{"formula": "(0001) facet of wurtzite-type ZnO bearing 5.6 bridging hydroxyl (OH) groups per square nanometer", "case": "reaction Ru(tmm)(CO)3 → Ru(tmm)(CO)2* + CO (Ru(tmm)(CO)3 = tricarbonyl(trimethylenemethane)ruthenium) at a full inhibitor layer of (dimethylamino)trimethylsilane (bound by SiMe3(NMe2) + H* → SiC3H9* + C2H7N; 2.8 per nm²), less one molecule per cell,, surface cell area 1.44 nm²", "xc": "rev-vdW-DF2//r²SCAN+rVV10", "remark": "not checked against measurements; from a constrained structure, not a true saddle; the polar slab has an unscreened field", "apparent activation energy relative to the separated reactants [eV]": 1.15, "activation barrier relative to the adsorbed state [eV]": 1.81, "shift of the transition-state energy by the inhibitor, inhibited less uninhibited surface, each at its best site [eV]": 0.35}
{"formula": "bare Pt(111) slab", "case": "reaction MoO2Cl2 → MoO2Cl* + Cl* at a full inhibitor layer of acetic acid (bound by AcOH → C2H3O2* + ½ H2; 7.2 per nm²), less one molecule per cell,, surface cell area 1.67 nm²", "xc": "r²SCAN+rVV10", "remark": "not checked against measurements; an inhibitor lifts off the surface, over an unknown barrier; includes a rearrangement of the surface; the inhibitors move aside, over an unknown barrier; the top may be a constrained point on the way into the layer", "apparent activation energy relative to the separated reactants [eV]": -0.45, "shift of the transition-state energy by the inhibitor, inhibited less uninhibited surface, each at its best site [eV]": 1.14}
{"formula": "amorphous Al2O3 surface with an OH density of 7.2 nm⁻²", "case": "reaction O-H* + ZnEt2 → O-ZnEt* + C2H6 (ZnEt2 = diethylzinc) at a full inhibitor layer of (dimethylamino)trimethylsilane (bound by SiMe3(NMe2) + H* → SiC3H9* + C2H7N; 2.7 per nm²), surface cell area 1.11 nm²", "xc": "optB88-vdW//r²SCAN+rVV10", "remark": "not checked against measurements; one patch of a glass that a learned potential made; the slab has a lower form", "apparent activation energy relative to the separated reactants [eV]": -0.04, "activation barrier relative to the adsorbed state [eV]": 0.85, "shift of the transition-state energy by the inhibitor, inhibited less uninhibited surface, each at its best site [eV]": 0.59, "ΔEr for forming the adsorbed products from the non-interacting reactants [eV]": -1.69, "ΔEr for non-interacting reactants going to non-interacting products [eV]": -1.33}
{"formula": "amorphous HfO2 with 6.7 OH per nm²", "case": "reaction Hf(NMe2)4 → HfC8H24N4(H)* (in which the surface's O-H bond parts, with what it took from the surface in brackets; Hf(NMe2)4 = tetrakis(dimethylamido)hafnium) at a full inhibitor layer of FC6H4NH2 (bound by FC6H4NH2 + OH* → C6H5NF* + H2O; 3.3 per nm²), 1.19 nm² cell", "xc": "r²SCAN+rVV10", "remark": "not checked against measurements; one patch of a glass that a learned potential made", "apparent activation energy relative to the separated reactants [eV]": -0.48, "activation barrier relative to the adsorbed state [eV]": 0.38, "ΔEr for forming the adsorbed products from the non-interacting reactants [eV]": -0.87}
{"formula": "bare Ru(0001) slab", "case": "reaction Ru(EtCp)2 → C14H17Ru* + H* (by C-H scission; Ru(EtCp)2 = bis(ethylcyclopentadienyl)ruthenium) at a full inhibitor layer of butylsilane (bound by SiH3(nBu) → SiC4H10* + H2; 6.3 per nm²), surface cell area 1.57 nm²", "xc": "r²SCAN+rVV10", "remark": "not checked against measurements; a surface atom is drawn up, over an unknown barrier; from a constrained structure, not a true saddle; the reference layer relaxed to a lower form", "apparent activation energy relative to the separated reactants [eV]": 6.13, "activation barrier relative to the adsorbed state [eV]": 6.81, "shift of the transition-state energy by the inhibitor, inhibited less uninhibited surface, each at its best site [eV]": 8.42}
{"formula": "non-crystalline RuO2 skin on Ru(0001) carrying 3.8 OH groups per nm² (native oxide of ruthenium, modelled)", "case": "reaction O-H* + Ru(EtCp)2 → O-Ru(EtCp)* + EtCpH (Ru(EtCp)2 = bis(ethylcyclopentadienyl)ruthenium) at a full inhibitor layer of pyridine (bound by pyridine → pyridine*; 1.9 per nm²), less one molecule per cell,, surface cell area 1.57 nm²", "xc": "optB88-vdW//r²SCAN+rVV10", "remark": "not checked against measurements; its electronic state is in doubt; one patch of a glass that a learned potential made", "apparent activation energy relative to the separated reactants [eV]": 0.16, "activation barrier relative to the adsorbed state [eV]": 1.83, "shift of the transition-state energy by the inhibitor, inhibited less uninhibited surface, each at its best site [eV]": 0.06, "ΔEr for forming the adsorbed products from the non-interacting reactants [eV]": -0.36, "ΔEr for non-interacting reactants going to non-interacting products [eV]": 0.98}
{"formula": "bare W(110) slab", "case": "reaction HfCl4 → HfCl3* + Cl* at a full inhibitor layer of butylsilane (bound by SiH3(nBu) → SiC4H11* + ½ H2; 4.7 per nm²), less one molecule per cell,, surface cell area 1.48 nm²", "xc": "optB88-vdW//r²SCAN+rVV10", "remark": "not checked against measurements; from a constrained structure, not a true saddle; the reference layer relaxed to a lower form; the top may be a constrained point on the way into the layer", "apparent activation energy relative to the separated reactants [eV]": -0.19, "shift of the transition-state energy by the inhibitor, inhibited less uninhibited surface, each at its best site [eV]": 2.25}
{"formula": "bare Cu(111) slab", "case": "reaction [C6H6N]* + TiI4 → I* + [C6H6N]TiI3 at a full inhibitor layer of aniline (bound by aniline → C6H6N* + ½ H2; 5.4 per nm²), less one molecule per cell,, surface cell area 1.48 nm²", "xc": "optB88-vdW//r²SCAN+rVV10", "remark": "not checked against measurements; a lower path may exist; from a constrained structure, not a true saddle", "apparent activation energy relative to the separated reactants [eV]": 1.91, "activation barrier relative to the adsorbed state [eV]": 2.56}
{"formula": "OH- and H-passivated Si(100)-(2×1) with one of each on every dimer and the OH groups lined up on a single side of the row", "case": "reaction O-[C3H9Si]* + HfCl4 → O-HfCl3* + [C3H9Si]Cl at a full inhibitor layer of (dimethylamino)trimethylsilane (bound by SiMe3(NMe2) + H* → SiC3H9* + C2H7N; 3.4 per nm²), less one molecule per cell,, surface cell area 1.18 nm²", "xc": "ωB97M-V//r²SCAN+rVV10", "remark": "not checked against measurements", "apparent activation energy relative to the separated reactants [eV]": 0.95, "activation barrier relative to the adsorbed state [eV]": 2.16, "ΔEr for forming the adsorbed products from the non-interacting reactants [eV]": -1.12, "ΔEr for non-interacting reactants going to non-interacting products [eV]": -0.59}
{"formula": "bare Mo(110) slab", "case": "reaction Ta(NtBu)(NMe2)3 → C10H26N4Ta* + H* (by C-H scission; Ta(NtBu)(NMe2)3 = (tert-butylimido)tris(dimethylamido)tantalum) at a full inhibitor layer of butanethiol (bound by BuSH → C4H9S* + ½ H2; 5.9 per nm²), less one molecule per cell,, surface cell area 1.54 nm²", "xc": "optB88-vdW//r²SCAN+rVV10", "remark": "not checked against measurements; from a constrained structure, not a true saddle", "apparent activation energy relative to the separated reactants [eV]": 2.89, "shift of the transition-state energy by the inhibitor, inhibited less uninhibited surface, each at its best site [eV]": 5.74}
{"formula": "methylated amorphous SiO2 (a model of SiOCH), with 2.8 Si-CH3 and 1.4 OH per nm², carrying the product of O-H* + Mo(NMe2)4 → O-Mo(NMe2)3* + HNMe2", "case": "reaction Mo(NMe2)3* + H2 → MoH(NMe2)2* + HNMe2, 1.45 nm² cell", "xc": "rev-vdW-DF2//r²SCAN+rVV10", "remark": "not checked against measurements; one patch of a glass that a learned potential made; the reference surface isn't in its lowest form; the reference surface relaxed to a lower form; the slab may have a lower form", "apparent activation energy relative to the separated reactants [eV]": 0.99}
{"formula": "wurtzite-structure (B4) CoO(0001) with 5.7 bridging OH per nm², standing in for the native oxide of cobalt", "case": "reaction O-H* + Hf(NMe2)4 → O-Hf(NMe2)3* + HNMe2 (Hf(NMe2)4 = tetrakis(dimethylamido)hafnium) at a full inhibitor layer of (dimethylamino)trimethylsilane (bound by SiMe3(NMe2) + H* → SiC3H9* + C2H7N; 2.8 per nm²), less one molecule per cell,, surface cell area 1.40 nm²", "xc": "HSE06-D3(BJ)//r²SCAN+rVV10", "remark": "not checked against measurements", "apparent activation energy relative to the separated reactants [eV]": -0.58, "activation barrier relative to the adsorbed state [eV]": 0.21, "ΔEr for forming the adsorbed products from the non-interacting reactants [eV]": -1.40, "ΔEr for non-interacting reactants going to non-interacting products [eV]": -1.36}
{"formula": "bare TiN(100)", "case": "reaction [C2H5S2]* + Ru(EtCp)2 → EtCp* + [C2H5S2]Ru(EtCp)* (Ru(EtCp)2 = bis(ethylcyclopentadienyl)ruthenium) at a full inhibitor layer of 1,2-ethanedithiol (bound by ethanedithiol → C2H5S2* + ½ H2; 3.4 per nm²), less one molecule per cell,, 1.78 nm² cell", "xc": "r²SCAN+rVV10", "remark": "not checked against measurements; an unconfirmed saddle; other bonds change too; the reference layer relaxed to a lower form", "apparent activation energy relative to the separated reactants [eV]": 1.05, "activation barrier relative to the adsorbed state [eV]": 2.30}
{"formula": "amorphous MoO3 with 4.1 OH per nm² (a model of molybdenum's native oxide)", "case": "reaction MoCl5 → MoCl4* + Cl* at a full inhibitor layer of acetic acid (bound by AcOH + OH* → C2H3O2* + H2O; 4.1 per nm²), less one molecule per cell,, 1.46 nm² cell", "xc": "optB88-vdW//r²SCAN+rVV10", "remark": "not checked against measurements; a structure isn't fully relaxed; from a constrained structure, not a true saddle; may be too low, as electrons probably enter the slab's coarsely sampled conduction band; one patch of a glass that a learned potential made; the reference layer relaxed to a lower form", "apparent activation energy relative to the separated reactants [eV]": -0.78, "shift of the transition-state energy by the inhibitor, inhibited less uninhibited surface, each at its best site [eV]": 0.10}
{"formula": "bare Ir(111) slab", "case": "reaction MoCl5 → MoCl4* + Cl* at a full inhibitor layer of aniline (bound by aniline → aniline*; 1.3 per nm²), surface cell area 1.59 nm²", "xc": "r²SCAN+rVV10", "remark": "not checked against measurements", "apparent activation energy relative to the separated reactants [eV]": -4.16, "activation barrier relative to the adsorbed state [eV]": 0.28, "shift of the transition-state energy by the inhibitor, inhibited less uninhibited surface, each at its best site [eV]": -0.15, "ΔEr for forming the adsorbed products from the non-interacting reactants [eV]": -5.24}
{"formula": "β-Si3N4(0001) with 6.0 OH and 6.0 NH per nm², carrying the product of O-H* + Mo(NtBu)2(NMe2)2 → O-Mo(NtBu)2(NMe2)* + HNMe2", "case": "reaction Mo(NtBu)2(NMe2)* + H2 → MoH(NtBu)2* + HNMe2, 1.50 nm² cell", "xc": "optB88-vdW//r²SCAN+rVV10", "remark": "not checked against measurements; the precursor's own reaction is doubtful; the reference surface relaxed to a lower form; the slab has a lower form", "apparent activation energy relative to the separated reactants [eV]": 1.44, "ΔEr for forming the adsorbed products from the non-interacting reactants [eV]": -0.02, "ΔEr for non-interacting reactants going to non-interacting products [eV]": 1.06, "E_des of the gaseous product [eV]": 1.07}